Simulation summary

Formula & Symmetry & Case & Theory & Remark & ε(3+/4+) − E$_v$ [eV] & E$_c$ − ε(3+/4+) [eV] & ε(2+/3+) − E$_v$ [eV] & E$_c$ − ε(2+/3+) [eV] & ε(+/2+) − E$_v$ [eV] & E$_c$ − ε(+/2+) [eV] \\
\hline
rhombohedral LaAlO3 & R-3c & Re on Al's site & DFT-HSE06 & spin-orbit coupling matters here, and is left out; less sure for a partly filled d or f shell; r2SCAN misplaces the host's 4f levels; the host's gap may be too narrow & 1.33 & 4.15 & 1.84 & 3.64 & 2.33 & 3.15 \\